DFT results

Formula  Symmetry  Case  Functional  Remark  Result  experiment
TaNi<sub>2</sub>  I4/mmm, No. 139  -  r²SCAN, harmonic  -  lowest optical phonon at Γ (negative if imaginary) by r2SCAN 175 cm⁻¹; highest phonon at Γ without the LO shift by r2SCAN 258 cm⁻¹; lowest phonon among the waves that double the cell (negative if imaginary) by r2SCAN -10 cm⁻¹; most imaginary phonon (negative, or 0 if there is none) by r2SCAN -10 cm⁻¹; top of the phonon spectrum by r2SCAN 270 cm⁻¹  -
Ca<sub>5</sub>In<sub>2</sub>Sb<sub>6</sub>  Pbam, No. 55  -  r²SCAN+rVV10  -  volume 30.2 Å³ per atom  -
pyrochlore Lu<sub>2</sub>Mn<sub>2</sub>O<sub>7</sub>  -  -  r²SCAN+U  without scattering by spins  lattice thermal conductivity along a at 300 K by the Boltzmann equation in r2SCAN+U 4.39 W/(m K); lattice thermal conductivity along b at 300 K by the Boltzmann equation in r2SCAN+U 4.39 W/(m K); lattice thermal conductivity along c at 300 K by the Boltzmann equation in r2SCAN+U 4.39 W/(m K); lattice thermal conductivity in its best direction at 300 K by the Boltzmann equation in r2SCAN+U 4.39 W/(m K); mean lattice thermal conductivity with one isotope of each element at 300 K by the Boltzmann equation in r2SCAN+U 4.40 W/(m K)  -
Cd<sub>2</sub>ZnS<sub>3</sub>  Cmc2<sub>1</sub>, No. 36  temperature: 600, bands: hse06, carriers: electrons, doping: 19  derived from AMSET without the carriers' screening of phonons (r²SCAN's bands fitted to HSE06's, with spin-orbit coupling), and from the phonons' Boltzmann equation (r²SCAN+rVV10)  -  peak figure of merit with electrons at 600 K for the lattice scaled from 300 K 0.062  -
Sr<sub>2</sub>ZnMoO<sub>6</sub>  P2<sub>1</sub>/c, No. 14  -  r2SCAN  -  bulk modulus 149 GPa  -
brannerite-type MgV<sub>2</sub>O<sub>6</sub>  -  (20-1) surface plane  r2SCAN  -  surface energy 0.81 J/m²  -
HfZrTi<sub>2</sub>Sb<sub>2</sub>  I4mm, No. 107  (112) surface plane  PBEsol  -  surface energy 1.50 J/m²  -
diamond cubic Si  Fd-3m, No. 227  -  r2SCAN  -  energy of formation 0.00 eV per atom  -
Sr<sub>2</sub>PdO<sub>3</sub>  C2/c, No. 15  -  HSE06  -  calculated least direct gap 2.28 eV; calculated band gap with spin-orbit coupling 2.23 eV; density 6.07 g/cm³; energy above competing phases -37 meV/atom  Sr2PdO3 (Immm): density 6.06 g/cm³ (X-ray density, X-ray powder diffraction)
Ga<sub>2</sub>SiTe  I-42d, No. 122  -  r2SCAN  -  lattice thermal conductivity along a at 300 K by the Boltzmann equation in r2SCAN 12.24 W/(m K); lattice thermal conductivity along b at 300 K by the Boltzmann equation in r2SCAN 12.24 W/(m K); lattice thermal conductivity along c at 300 K by the Boltzmann equation in r2SCAN 10.89 W/(m K); free path beyond which half of the heat is carried at 300 K by the Boltzmann equation in r2SCAN 155.2 nm; mean lattice thermal conductivity with one isotope of each element at 300 K by the Boltzmann equation in r2SCAN 12.17 W/(m K); share of the heat-carrying phonons' scattering that is by four-phonon collisions at 300 K by the Boltzmann equation in r2SCAN 9.5 %  -
NbIrGe  Pnma  -  r2SCAN  -  net moment 0.00 μB per atom  -
OsAs<sub>4</sub>  C2/m, No. 12  -  HSE06  -  calculated least direct gap 0.57 eV  -
PtTh<sub>3</sub>Te<sub>2</sub>  C2/m, No. 12  -  r²SCAN+rVV10  -  free path beyond which half of the heat is carried at 300 K by the Boltzmann equation in r2SCAN 43.6 nm; share of the heat-carrying phonons' scattering that is by four-phonon collisions at 300 K by the Boltzmann equation in r2SCAN 6.5 %  -
Cu<sub>2</sub>CdGeTe<sub>3</sub>S  Cm, No. 8  -  r2SCAN  -  density 5.76 g/cm³; energy above competing phases 35 meV/atom; cohesive energy 3.09 eV/atom  -
V<sub>3</sub>MoO<sub>6</sub>  R3, No. 146  -  r²SCANh  -  net moment 0.00 μB per atom  -
ordered Mg<sub>0.2</sub>Zn<sub>0.8</sub>Te  P3m1, No. 156  -  r2SCAN  -  volume 29.6 Å³ per atom  -